{"compound": "InGaZnO4 quenched into the amorphous state at 270 K ps⁻¹", "system": "In atom (bonded to 6 O; 2.79 Å from the defect) at interstitial H (charge +1; as a hydroxyl; nearest metals Ga at 2.5 Å, Ga at 2.6 Å, Ga at 2.7 Å, In at 2.8 Å and Zn at 2.8 Å)", "method": "HSE06 on r2SCAN geometries", "remark": "such values missed their lab check, which had only other elements; a learned potential made the glass", "¹¹⁵In quadrupolar coupling constant C_Q [MHz]": 143}